Computed values

| Formula | Symmetry | Functional | Result |
|---|---|---|---|
| ScRuIn<sub>5</sub> | P4/mmm, no. 123 | DFT (r2SCAN) | interband ε2 (0.5 eV) 61; interband ε2 (0.75 eV) 27; interband ε2 (1 eV) 23; interband ε2 (1.25 eV) 26; interband ε2 (1.5 eV) 21; interband ε2 (2 eV) 21 |
| Ti<sub>5</sub>CoAs<sub>2</sub> | I4/mcm, no. 140 | DFT (r2SCAN) | field gradient Vzz (Co) -0.22 ×10²¹ V/m²; field gradient's asymmetry (Co) 0.00; quadrupole coupling size (Co) 2.22 MHz; highest NQR line (Co) 0.476 MHz; field gradient Vzz (As) 9.27 ×10²¹ V/m²; field gradient's asymmetry (As) 0.94 |
| Ac<sub>2</sub>ReO<sub>5</sub> | I4/m, no. 87 | DFT (r2SCAN) | calculated band gap 1.34 eV |
| C<sub>9</sub>H<sub>11</sub>BBrF<sub>4</sub>FeO<sub>2</sub>Sb | P-1, no. 2 | r²SCAN+rVV10 | energy of formation -0.72 eV/atom |
| Pr<sub>3</sub>Ag<sub>4</sub>Sn<sub>4</sub> | Immm, no. 71 | DFT (r2SCAN) | shear modulus 43.4 GPa; Young's modulus 109 GPa; Poisson ratio 0.26; density 8.14 g/cm³; hydrostatic bulk modulus 76.1 GPa; universal anisotropy index 0.17 |
| PaIr3 | Pm-3m | DFT (r2SCAN) | nearest neighbours (Pa–Ir) 2.87 Å |
| La<sub>7</sub>Rh<sub>5</sub> | C2/m, no. 12 | DFT (r2SCAN) | electrons per atom (filled shells, La 5d) 2.0; band centre from the Fermi level (filled shells, La 5d) -2.09 eV; electrons per atom (filled shells, La 4f) 0.2; band centre from the Fermi level (filled shells, La 4f) -2.08 eV; electrons per atom (filled shells, Rh 4d) 8.4; band centre from the Fermi level (filled shells, Rh 4d) -2.49 eV |
| HgPaI<sub>6</sub> | C2/m, no. 12 | r²SCAN+rVV10 | sizes of spin moments (with spin-orbit coupling, Pa) 0.90 μB; net spin moment (with spin-orbit coupling) 0.92 μB per formula unit |
| La<sub>2</sub>SiCl<sub>2</sub> | R-3m, no. 166 | r²SCAN+rVV10 | volume 30.5 Å³/atom |
| Li<sub>2</sub>CaH<sub>4</sub> | I4<sub>1</sub>/amd, no. 141 | DFT (r2SCAN) | hole mass (in the ab plane) 0.92 m_e; hole mass (along c) 11 m_e |
| Sb3Se4 | R-3m | r²SCAN+rVV10 | nearest neighbours (Sb–Se) 2.79 Å |
| In2SBr | C2/m | r²SCAN+rVV10 | volume 29.4 Å³/atom |
| KYMo<sub>2</sub>O<sub>8</sub> | P-3m1, no. 164 | DFT (r2SCAN) | volume 18.8 Å³/atom |
| CuPtF<sub>6</sub> | P-1, no. 2 | r²SCAN shifted to the HSE06 gap | refractive index at 589 nm (at 12° from b) 1.83; refractive index at 589 nm (at 34° from a) 1.85; refractive index at 589 nm (at 46° from c) 1.90 |
| AuGe<sub>4</sub>Te<sub>5</sub> | I4/mmm, no. 139 | r²SCAN+rVV10 | reflectance (450 nm) 78 %; reflectance (550 nm) 78 %; reflectance (633 nm) 80 %; reflectance (650 nm) 80 % |
| Hf<sub>2</sub>CuSi<sub>2</sub> | C2/m, no. 12 | DFT (r2SCAN) | mean interband ε2 from 800 to 2500 nm 26 |